Computed values

A Zn atom (bonded to 5 O; 3.06 Å from the defect) at interstitial H (charge +1; as a hydroxyl; nearest metals Zn at 2.3 Å, Ga at 2.4 Å, Zn at 2.8 Å, Zn at 2.9 Å and Zn at 3.1 Å) in a-InGaZnO₄ at a low density of 5.53 g/cm³ was studied in LAK on r2SCAN geometries (remark: such values missed their lab check; a learned potential made the glass), where its quadrupole coupling C_Q of ⁶⁷Zn equals -17.5 MHz.
A Zn atom (bonded to 4 O; 3.71 Å from the defect) at interstitial H (charge -1; as a hydroxyl; nearest metals Ga at 2.3 Å, Ga at 2.5 Å, Ga at 2.6 Å, Zn at 3.1 Å and Zn at 3.1 Å) in amorphous Ga-Zn-O with Ga:Zn = 1:2 was studied in LAK on r2SCAN geometries (remark: such values missed their lab check; a learned potential made the glass; metals trap two of the electrons, and in HSE06 such forms are almost never as stable as charge +1), where its quadrupole coupling C_Q of ⁶⁷Zn equals 15.9 MHz.
A Zn atom (neighbours O at 1.92, 1.95 and 2.02 Å; H at 1.65 Å; nearest metal Zn at 2.99 Å; 1.65 Å from the defect) at an O vacancy holding one H (charge -1; as H on metal; the missing O was bonded to 1 In, 2 Ga and 1 Zn; nearest metals Ga at 1.7 Å, Ga at 1.7 Å, Zn at 1.9 Å, In at 2.6 Å and Ga at 3.2 Å) in amorphous In-Ga-Zn oxide (In:Ga:Zn = 1:3:6) was studied in r2SCAN meta-GGA (remark: such values missed their lab check; a learned potential made the glass; metals trap two of the electrons, and in HSE06 such forms are almost never as stable as charge +1; the sign means little, as η is near 1), where its quadrupole coupling C_Q of ⁶⁷Zn equals 13.8 MHz and its field-gradient asymmetry η equals 0.94.
A Zn atom (bonded to 4 O at 1.94 to 2.09 Å) (the higher in coupling of 2 such) in amorphous oxide with a metal composition of In:Ga:Zn = 1:1:4 (defect-free quenched configuration #3) was studied in r2SCAN with semicore states (remark: such values missed their lab check; a learned potential made the glass), where its quadrupole coupling C_Q of ⁶⁷Zn equals 22.6 MHz.
A Zn atom (bonded to 4 O and 1 H; to 4 O without the defect; 1.69 Å from the defect) at an O vacancy holding two H (charge 0; as two H on metals; the missing O was bonded to 2 In, 1 Ga and 1 Zn; nearest metals Zn at 1.9 Å, In at 2.2 Å, Ga at 2.3 Å, In at 2.6 Å and Zn at 3.1 Å) in amorphous oxide with a metal composition of In:Ga:Zn = 2:1:2 was studied in LAK on r2SCAN geometries (remark: such values missed their lab check; a learned potential made the glass; includes a lasting rearrangement of the glass), where its quadrupole coupling C_Q of ⁶⁷Zn equals 10.0 MHz.
A Zn atom (bonded to 4 O; 3.70 Å from the defect) at an O vacancy (charge 0; the missing O was bonded to 3 In and 1 Zn; nearest metals In at 1.2 Å, Zn at 2.1 Å, In at 2.3 Å, In at 3.1 Å and In at 3.2 Å) in amorphous In-Zn-O with In:Zn = 1:2 was studied in HSE06 on r2SCAN geometries (remark: such values missed their lab check; a learned potential made the glass; the structure isn't a minimum in HSE06), where its quadrupole coupling C_Q of ⁶⁷Zn equals 29.5 MHz.
Within r2SCAN meta-GGA, a Zn atom (bonded to 4 O at 1.93 to 2.10 Å) in amorphous In-Zn-O with In:Zn = 1:5 (defect-free quenched configuration #1) (remark: such values missed their lab check; a learned potential made the glass; the sign means little, as η is near 1) is found to have a quadrupole coupling C_Q of ⁶⁷Zn of -20.4 MHz and a field-gradient asymmetry η of 1.
Within r2SCAN meta-GGA, a Zn atom (bonded to 4 O; 3.48 Å from the defect) at an O vacancy (charge 0; the missing O was bonded to 2 In and 1 Ga; nearest metals Ga at 1.5 Å, In at 1.8 Å, Zn at 3.2 Å, In at 3.3 Å and Zn at 3.4 Å) in amorphous oxide with a metal composition of In:Ga:Zn = 5:1:6 (remark: such values missed their lab check; a learned potential made the glass; includes a lasting rearrangement of the glass) is found to have a quadrupole coupling C_Q of ⁶⁷Zn of -20.4 MHz and a field-gradient asymmetry η of 0.35.
Within HSE06 on r2SCAN geometries, a Zn atom (bonded to 4 O and 1 H; to 5 O without the defect; 2.16 Å from the defect) at an O vacancy holding one H (charge +1; as H on metal; the missing O was bonded to 2 In, 1 Ga and 1 Zn; nearest metals In at 2.1 Å, Zn at 2.2 Å, In at 2.2 Å, Ga at 2.5 Å and Zn at 3.0 Å) in amorphous In-Ga-Zn oxide (In:Ga:Zn = 2:1:1) (remark: such values missed their lab check; a learned potential made the glass) is found to have a quadrupole coupling C_Q of ⁶⁷Zn of 24.4 MHz.
Within r2SCAN with semicore states, a Zn atom (bonded to 4 O at 1.92 to 2.00 Å) in amorphous oxide with a metal composition of In:Ga:Zn = 3:1:2 (defect-free quenched configuration #4) (remark: such values missed their lab check; a learned potential made the glass) is found to have a quadrupole coupling C_Q of ⁶⁷Zn of 13.4 MHz.
A Zn atom (bonded to 5 O at 1.97 to 2.28 Å) in amorphous oxide with a metal composition of In:Ga:Zn = 2:3:1 (defect-free quenched configuration #1) was studied in HSE06 on r2SCAN geometries (remark: such values missed their lab check; a learned potential made the glass; the sign means little, as η is near 1), where its quadrupole coupling C_Q of ⁶⁷Zn equals -17.1 MHz.
Within HSE06 on r2SCAN geometries, a Zn atom (bonded to 4 O; 2.45 Å from the defect) at interstitial H (charge +1; as a hydroxyl; nearest metals Zn at 2.4 Å, Zn at 2.5 Å, In at 2.6 Å, In at 2.7 Å and In at 2.9 Å) in amorphous In-Zn-O with In:Zn = 2:1 (remark: such values missed their lab check; a learned potential made the glass) is found to have a quadrupole coupling C_Q of ⁶⁷Zn of 18.4 MHz.
A Zn atom (bonded to 4 O; 3.68 Å from the defect) at an O vacancy (charge 0; the missing O was bonded to 2 In and 2 Zn; nearest metals Zn at 1.6 Å, In at 1.7 Å, In at 2.4 Å, Zn at 2.4 Å and Zn at 3.7 Å) in amorphous In-Ga-Zn oxide (In:Ga:Zn = 2:1:3) was studied in HSE06 on r2SCAN geometries (remark: such values missed their lab check; a learned potential made the glass), where its quadrupole coupling C_Q of ⁶⁷Zn equals 19.7 MHz.
Within LAK on r2SCAN geometries, a Zn atom (bonded to 4 O; to 5 O without the defect; 2.58 Å from the defect) at an O vacancy holding one H (charge +1; as H on metal; the missing O was bonded to 2 Ga and 2 Zn; nearest metals Ga at 1.8 Å, Zn at 2.1 Å, Ga at 2.4 Å, Zn at 2.6 Å and Ga at 3.4 Å) in amorphous Ga-Zn oxide (Ga:Zn = 2:1) (remark: such values missed their lab check; a learned potential made the glass) is found to have a quadrupole coupling C_Q of ⁶⁷Zn of -29.7 MHz.
A Zn atom (bonded to 4 O; 3.87 Å from the defect) at an O vacancy holding one H (charge +1; as H on metal; the missing O was bonded to 2 In and 2 Zn; nearest metals Zn at 1.8 Å, Zn at 2.3 Å, In at 2.5 Å, In at 2.6 Å and Zn at 2.8 Å) in amorphous In-Zn-O with In:Zn = 1:3 was studied in r2SCAN meta-GGA (remark: such values missed their lab check; a learned potential made the glass), where its quadrupole coupling C_Q of ⁶⁷Zn equals 16.6 MHz and its field-gradient asymmetry η equals 0.61.
A Zn atom (bonded to 4 O; 2.60 Å from the defect) at an O vacancy (charge 0; the missing O was bonded to 1 In and 2 Zn; nearest metals In at 1.7 Å, Zn at 1.7 Å, Zn at 2.6 Å, In at 3.5 Å and In at 3.6 Å) in amorphous In-Zn oxide (In:Zn = 5:1) was studied in HSE06 on r2SCAN geometries (remark: such values missed their lab check; a learned potential made the glass), where its quadrupole coupling C_Q of ⁶⁷Zn equals -27.2 MHz.
Within HSE06 on r2SCAN geometries, a Zn atom (bonded to 4 O; 2.38 Å from the defect) at interstitial H (charge -1; as H on metal; nearest metals In at 2.0 Å, In at 2.0 Å, Zn at 2.4 Å, Zn at 2.8 Å and In at 3.6 Å) in amorphous oxide with a metal composition of In:Ga:Zn = 5:1:3 (remark: such values missed their lab check; a learned potential made the glass; usually not the lowest form at this charge) is found to have a quadrupole coupling C_Q of ⁶⁷Zn of 16.6 MHz.
A Zn atom (bonded to 5 O; 2.64 Å from the defect) at interstitial H (charge +1; as a hydroxyl; nearest metals Zn at 2.4 Å, Zn at 2.6 Å, Zn at 2.9 Å, In at 2.9 Å and In at 3.4 Å) in amorphous oxide with a metal composition of In:Ga:Zn = 1:1:2 was studied in LAK on r2SCAN geometries (remark: such values missed their lab check; a learned potential made the glass), where its quadrupole coupling C_Q of ⁶⁷Zn equals 21.6 MHz.
Within r2SCAN meta-GGA, a Zn atom (bonded to 4 O; 3.99 Å from the defect) at interstitial H (charge -1; as a hydroxyl; nearest metals Zn at 2.4 Å, Zn at 2.6 Å, Zn at 2.7 Å, Zn at 2.7 Å and Zn at 2.9 Å) in amorphous In-Zn-O with In:Zn = 1:1 (remark: such values missed their lab check; a learned potential made the glass; it may ionize in a larger cell; metals trap two of the electrons, and in HSE06 such forms are almost never as stable as charge +1; includes a lasting rearrangement of the glass) is found to have a quadrupole coupling C_Q of ⁶⁷Zn of 14.5 MHz and a field-gradient asymmetry η of 0.83.